Calculated properties

Compound & Symmetry & System & Theory & Remark & Result \\
\hline
β-Ga2O3 & C2/m & Te dopant on an O site (Te_{O}), charge +1, spin 1/2, on the O site with 3 Ga at a mean 1.91 Å, about Cs symmetry, nucleus: O with 3 Ga at 1.85 to 1.94 Å, 3.26 Å from the atom with the most spin, mean of 2 alike & PBEsol on HSE06 geometries & this charge is never the stable one & ¹⁷O isotropic hyperfine coupling constant -15.4 MHz; A_dip(¹⁷O) (A∥ = A_iso + 2A_dip) -4.62 MHz; oxygen-17 quadrupole coupling constant (QCC) 6.63 MHz; integrated spin magnetization in the atom's Voronoi volume 0.035 electrons \\
monoclinic HfO2 & P21/c & C on O's site next to interstitial Li, charge 0, spin 1/2, on the O site with 4 Hf at a mean 2.20 Å, about C1 symmetry, nucleus: O with 3 Hf at 2.04 to 2.15 Å, 2.9 Å from the atom with the most spin & r2SCAN on HSE06 geometries & in a test radical the isotropic part was over 25% off the all-electron value & ¹⁷O isotropic hyperfine coupling constant -11.0 MHz; A_dip(¹⁷O) (A∥ = A_iso + 2A_dip) -4.99 MHz \\
quartz-type GeO2 & - & Y-vacancy pair (Y_{Ge}–Vac_{O}), charge 0, spin 1/2, about C1 symmetry, nucleus: O with 2 Ge at 1.74 to 1.76 Å, 3.36 Å from the atom with the most spin & DD-PBE0 on HSE06 geometries & this charge is never the stable one & ¹⁷O isotropic hyperfine coupling constant -7.92 MHz; A_dip(¹⁷O) (A∥ = A_iso + 2A_dip) -2.30 MHz; oxygen-17 quadrupole coupling constant (QCC) -7.54 MHz; integrated spin magnetization in the atom's Voronoi volume 0.020 electrons \\
corundum (Al2O3) & - & Ge-La pair (Ge_{Al}–La_{Al}), charge 0, spin 1/2, about C1 symmetry, nucleus: O with 3 Al at 1.87 to 2.00 Å and 1 Ge at 2.15 Å, 2.15 Å from the atom with the most spin & DD-PBE0 on HSE06 geometries & this charge is never the stable one & ¹⁷O isotropic hyperfine coupling constant -46.8 MHz; A_dip(¹⁷O) (A∥ = A_iso + 2A_dip) -9.04 MHz; oxygen-17 quadrupole coupling constant (QCC) 2.30 MHz; integrated spin magnetization in the atom's Voronoi volume 0.054 electrons \\
hafnon (HfSiO4) & - & P-vacancy pair (P_{Si}–Vac_{O}), charge 0, spin 1/2, about Cs symmetry, nucleus: O with 1 Si at 1.63 Å and 2 Hf at 2.13 to 2.26 Å, 5.68 Å from the atom with the most spin & HSE06 & this charge is never the stable one & ¹⁷O isotropic hyperfine coupling constant -19.6 MHz; A_dip(¹⁷O) (A∥ = A_iso + 2A_dip) -0.91 MHz; oxygen-17 quadrupole coupling constant (QCC) -3.03 MHz; η 0.84; integrated spin magnetization in the atom's Voronoi volume 0.010 electrons; PAW-sphere s spin population of the atom 0.002 electrons \\
baddeleyite (ZrO2) & - & Sc dopant on a Zr site (Sc_{Zr}), charge +1, spin 1, about C1 symmetry, nucleus: O with 1 Sc at 2.19 Å and 2 Zr at 2.19 to 2.30 Å, 2.73 Å from the atom with the most spin & PBEsol on HSE06 geometries & a lower, rearranged state exists & ¹⁷O isotropic hyperfine coupling constant -14.8 MHz; A_dip(¹⁷O) (A∥ = A_iso + 2A_dip) -33.0 MHz; oxygen-17 quadrupole coupling constant (QCC) -6.98 MHz; integrated spin magnetization in the atom's Voronoi volume 0.618 electrons \\
zincite (ZnO) & - & Na-vacancy pair (Na_{Zn}–Vac_{O}), charge 0, spin 1/2, about Cs symmetry, nucleus: O with 4 Zn at 1.93 to 2.01 Å, 3.24 Å from the atom with the most spin, mean of 2 alike & DD-PBE0 on HSE06 geometries & this charge is never the stable one & ¹⁷O isotropic hyperfine coupling constant -23.0 MHz; A_dip(¹⁷O) (A∥ = A_iso + 2A_dip) -4.65 MHz; oxygen-17 quadrupole coupling constant (QCC) -0.74 MHz; integrated spin magnetization in the atom's Voronoi volume 0.030 electrons \\
ordered Hf0.5Zr0.5O2 & Pc & C-Mg pair (C_{O}–Mg_{Hf}), polar orthorhombic phase, Hf and Zr in alternate (001) planes, charge -1, spin 1/2, on the O site with 2 Hf and 1 Zr at a mean 2.11 Å, about C1 symmetry, nucleus: O with 2 Zr at 2.10 to 2.21 Å, 1 Mg at 2.17 Å and 1 Hf at 2.18 Å, 2.75 Å from the atom with the most spin & PBEsol on HSE06 geometries & - & ¹⁷O isotropic hyperfine coupling constant -17.5 MHz; A_dip(¹⁷O) (A∥ = A_iso + 2A_dip) -6.11 MHz; oxygen-17 quadrupole coupling constant (QCC) 1.36 MHz; integrated spin magnetization in the atom's Voronoi volume 0.045 electrons \\
rutile TiO2 & P4_2/mnm & Co dopant on a Ti site (Co_{Ti}), charge -1, spin 2, about D2h symmetry, nucleus: O with 3 Ti at 1.94 to 1.99 Å, 4.5 Å from the atom with the most spin, mean of 2 alike & PBEsol on HSE06 geometries & the ground state is unsure & ¹⁷O isotropic hyperfine coupling constant -0.46 MHz; A_dip(¹⁷O) (A∥ = A_iso + 2A_dip) -0.24 MHz; integrated spin magnetization in the atom's Voronoi volume 0.007 electrons \\
rocksalt MgO & - & Al-B pair (Al_{Mg}–B_{Mg}), charge +1, spin 1/2, about Cs symmetry, nucleus: O with 1 B at 1.53 Å and 5 Mg at 2.09 to 2.38 Å, 1.53 Å from the atom with the most spin & DD-PBE0 on HSE06 geometries & - & ¹⁷O isotropic hyperfine coupling constant -60.2 MHz; A_dip(¹⁷O) (A∥ = A_iso + 2A_dip) -6.27 MHz; oxygen-17 quadrupole coupling constant (QCC) -4.31 MHz; integrated spin magnetization in the atom's Voronoi volume 0.044 electrons \\
α-quartz SiO2 & - & Zr-Li pair (Zr_{Si}–Li_{i}), charge 0, spin 1/2, about C2 symmetry, nucleus: O with 2 Si at 1.60 to 1.62 Å, 3.86 Å from the atom with the most spin, mean of 2 alike & DD-PBE0 on HSE06 geometries & - & ¹⁷O isotropic hyperfine coupling constant -1.24 MHz; A_dip(¹⁷O) (A∥ = A_iso + 2A_dip) -0.20 MHz; oxygen-17 quadrupole coupling constant (QCC) -5.14 MHz; integrated spin magnetization in the atom's Voronoi volume 0.001 electrons \\
cubic Y2O3 & Ia-3 & vacancy of Y next to interstitial H, charge -1, spin 1/2, on the Y site with 6 O at a mean 2.28 Å, about C1 symmetry, nucleus: O with 4 Y at 2.28 to 2.35 Å, 2.81 Å from the atom with the most spin & HSE06 & this charge is never the stable one & ¹⁷O isotropic hyperfine coupling constant -13.6 MHz; A_dip(¹⁷O) (A∥ = A_iso + 2A_dip) -11.2 MHz; integrated spin magnetization in the atom's Voronoi volume 0.063 electrons; PAW-sphere s spin population of the atom 0.002 electrons; p contribution to the site's PAW-sphere spin magnetisation 0.059 electrons \\
cubic GaAs & - & O-S pair (O_{As}–S_{As}), charge +1, spin 1/2, about Cs symmetry, nucleus: O with 3 Ga at 2.01 Å, part of the defect, 3.01 Å from the atom with the most spin & DD-PBE0 on HSE06 geometries & this charge is never the stable one & ¹⁷O isotropic hyperfine coupling constant -88.0 MHz; A_dip(¹⁷O) (A∥ = A_iso + 2A_dip) -6.80 MHz; oxygen-17 quadrupole coupling constant (QCC) 6.65 MHz; integrated spin magnetization in the atom's Voronoi volume 0.077 electrons \\
Si2N2O & Cmc21 & F on O's site next to O on N's site, charge +1, spin 1/2, about C1 symmetry, nucleus: O with 3 Si at 1.72 to 1.86 Å, part of the defect, 1.86 Å from the atom with the most spin & r2SCAN on HSE06 geometries & this charge is never the stable one; in a test radical the isotropic part was over 25% off the all-electron value & ¹⁷O isotropic hyperfine coupling constant -169 MHz; A_dip(¹⁷O) (A∥ = A_iso + 2A_dip) -13.6 MHz \\